| Formula | Case | Method | Remark | Forward barrier from the adsorbed state [eV] | Relative TS energy (separated reactants = 0) [eV] | Energy barrier for the back reaction from the adsorbed product complex [eV] | Overall activation barrier including desorption (largest uphill energy difference from any state to a later one) [eV] |
|---|---|---|---|---|---|---|---|
| α-cristobalite SiO₂(101) surface with a coverage of 4.9 Cl/nm² | etch step (*O)SiCl3 + HF(g) → *OH + SiCl3F(g) (HF breaking the last Si-O back bond; once the site has reacted with 2 HCl), simulation box with 1.63 nm² in-plane area | RPBE//r²SCAN+rVV10 | r2SCAN+rVV10 missed its lab check on barriers | 0.91 | 1.15 | 1.80 | 1.15 |